{"compound": "NaCa2HgF8", "space_group": "Pmmm", "method": "HSE06 hybrid DFT", "calculated smallest direct band-gap energy E_g,dir [eV]": 1.27, "calculated band gap with SOC [eV]": 1.29}
{"compound": "RbKNa2Br4", "space_group": "P2/m", "method": "HSE06 hybrid DFT", "calculated smallest direct band-gap energy E_g,dir [eV]": 5.43, "calculated band gap with SOC [eV]": 5.26, "calculated smallest direct gap including spin–orbit coupling (SOC) [eV]": 5.26}
{"compound": "LiCuCdF6", "space_group": "P-31c", "method": "HSE06 hybrid DFT", "calculated smallest direct band-gap energy E_g,dir [eV]": 3.80}
{"compound": "C7H7ClCoN2O4", "space_group": "C2/c", "method": "HSE06 hybrid DFT", "calculated smallest direct band-gap energy E_g,dir [eV]": 4.41}
{"compound": "ZrGe2O6", "space_group": "C2/c", "method": "HSE06 hybrid DFT", "calculated smallest direct band-gap energy E_g,dir [eV]": 6.07, "calculated band gap with SOC [eV]": 6.05}
{"compound": "RbLa2CuSe3S", "space_group": "Cmcm", "method": "HSE06 hybrid DFT", "calculated smallest direct band-gap energy E_g,dir [eV]": 1.85, "calculated band gap with SOC [eV]": 1.82}
{"compound": "Sr2YInS5", "space_group": "Cmc21", "method": "HSE06 hybrid DFT", "calculated smallest direct band-gap energy E_g,dir [eV]": 2.83, "calculated band gap with SOC [eV]": 2.82}
{"compound": "NaCrF4", "space_group": "P2_1/c", "method": "HSE06 hybrid DFT", "calculated smallest direct band-gap energy E_g,dir [eV]": 5.38}
{"compound": "KTlPbO2", "space_group": "C2/m", "method": "HSE06 hybrid DFT", "calculated smallest direct band-gap energy E_g,dir [eV]": 2.13, "calculated band gap with SOC [eV]": 1.88, "calculated smallest direct gap including spin–orbit coupling (SOC) [eV]": 2.10}
{"compound": "K2Nb3O5Cl7", "space_group": "C2/c", "method": "r2SCAN meta-GGA", "calculated smallest direct band-gap energy E_g,dir [eV]": 2.83}
{"compound": "CdAlAsSe", "space_group": "R3m", "method": "HSE06 hybrid DFT", "calculated smallest direct band-gap energy E_g,dir [eV]": 2.01, "calculated band gap with SOC [eV]": 1.89, "calculated smallest direct gap including spin–orbit coupling (SOC) [eV]": 1.89}
{"compound": "RhIrCl6", "space_group": "C2", "method": "HSE06 hybrid DFT", "calculated smallest direct band-gap energy E_g,dir [eV]": 2.86, "calculated band gap with SOC [eV]": 2.62, "calculated smallest direct gap including spin–orbit coupling (SOC) [eV]": 2.68}
{"compound": "Li2CuBrCl2", "space_group": "Cmc21", "method": "HSE06 hybrid DFT", "calculated smallest direct band-gap energy E_g,dir [eV]": 4.21, "calculated band gap with SOC [eV]": 4.18}
{"compound": "Tl2Ag2US4", "space_group": "C2/m", "method": "r2SCAN meta-GGA", "calculated smallest direct band-gap energy E_g,dir [eV]": 0.74, "calculated band gap with SOC [eV]": 0.51}
{"compound": "NaTlCeF6", "space_group": "P-31c", "method": "r2SCAN meta-GGA", "calculated smallest direct band-gap energy E_g,dir [eV]": 2.07, "calculated band gap with SOC [eV]": 1.99}
{"compound": "Li2HfSe3", "space_group": "C2/m", "method": "r2SCAN meta-GGA", "calculated smallest direct band-gap energy E_g,dir [eV]": 1.70, "calculated band gap with SOC [eV]": 1.47}
{"compound": "CsCuBeS2", "space_group": "Cmme", "method": "HSE06 hybrid DFT", "calculated smallest direct band-gap energy E_g,dir [eV]": 2.88, "calculated band gap with SOC [eV]": 2.85}
{"compound": "SrTa2N4", "space_group": "Cmcm", "method": "HSE06 hybrid DFT", "calculated smallest direct band-gap energy E_g,dir [eV]": 1.43, "calculated band gap with SOC [eV]": 1.15, "calculated smallest direct gap including spin–orbit coupling (SOC) [eV]": 1.43}
{"compound": "KBaHgAs", "space_group": "F-43m", "method": "HSE06 hybrid DFT", "calculated smallest direct band-gap energy E_g,dir [eV]": 1.55, "calculated band gap with SOC [eV]": 1.03, "calculated smallest direct gap including spin–orbit coupling (SOC) [eV]": 1.22}
{"compound": "C18H16Cl2N2O10", "space_group": "P-1", "method": "HSE06 hybrid DFT", "calculated smallest direct band-gap energy E_g,dir [eV]": 2.83, "calculated band gap with SOC [eV]": 2.81}
{"compound": "BaAlPaO5", "space_group": "C2/c", "method": "r2SCAN meta-GGA", "calculated smallest direct band-gap energy E_g,dir [eV]": 3.76, "calculated band gap with SOC [eV]": 3.46}
{"compound": "Sr2Ca2Sb2O", "space_group": "I4/mmm", "method": "GW (G₀W₀@r²SCAN)", "calculated smallest direct band-gap energy E_g,dir [eV]": 2.05, "quasiparticle weight at the valence band maximum": 0.77, "Z_CBM": 0.79, "calculated band gap with SOC [eV]": 1.76, "calculated smallest direct gap including spin–orbit coupling (SOC) [eV]": 1.86}
{"compound": "C22H12Cl2", "space_group": "P2_1/c", "method": "HSE06 hybrid DFT", "calculated smallest direct band-gap energy E_g,dir [eV]": 1.06, "calculated band gap with SOC [eV]": 1.06}
{"compound": "GeV4Se8", "space_group": "Imm2", "method": "HSE06 hybrid DFT", "calculated smallest direct band-gap energy E_g,dir [eV]": 0.22}
{"compound": "MnTaO4", "space_group": "C2/m", "method": "HSE06 hybrid DFT", "calculated smallest direct band-gap energy E_g,dir [eV]": 3.33, "calculated band gap with SOC [eV]": 2.85}
{"compound": "Cs2TiIBr5", "space_group": "I4mm", "method": "HSE06 hybrid DFT", "calculated smallest direct band-gap energy E_g,dir [eV]": 2.21, "calculated band gap with SOC [eV]": 1.90, "calculated smallest direct gap including spin–orbit coupling (SOC) [eV]": 1.96}
{"compound": "K2Tl2HgBr6", "space_group": "C2/m", "method": "HSE06 hybrid DFT", "calculated smallest direct band-gap energy E_g,dir [eV]": 2.80, "calculated band gap with SOC [eV]": 2.73, "calculated smallest direct gap including spin–orbit coupling (SOC) [eV]": 2.73}
{"compound": "C11H9Cl2N3O4", "space_group": "P-1", "method": "HSE06 hybrid DFT", "calculated smallest direct band-gap energy E_g,dir [eV]": 2.06, "calculated band gap with SOC [eV]": 2.06}
{"compound": "Na2CeCl5", "space_group": "Cmcm", "method": "HSE06 hybrid DFT", "calculated smallest direct band-gap energy E_g,dir [eV]": 4.74}
{"compound": "MgMnHfS4", "space_group": "Imma", "method": "HSE06 hybrid DFT", "calculated smallest direct band-gap energy E_g,dir [eV]": 1.28, "calculated band gap with SOC [eV]": 1.28}
{"compound": "BaCdPF", "space_group": "P4/nmm", "method": "HSE06 hybrid DFT", "calculated smallest direct band-gap energy E_g,dir [eV]": 1.87, "calculated band gap with SOC [eV]": 1.85}
{"compound": "Ca3MnO4", "space_group": "C2/m", "method": "HSE06 hybrid DFT", "calculated smallest direct band-gap energy E_g,dir [eV]": 4.43}